Computed values

[DFT-r2SCAN] orthorhombic TiMnAs (Pnma): maximum local moment m_max = 2.83 μ_B, magnetic polarization J = 0.55 T, magnitude of the spin polarization at the Fermi level = 49 %, FM stabilisation energy against the most favourable competing order = 29 meV per magnetic atom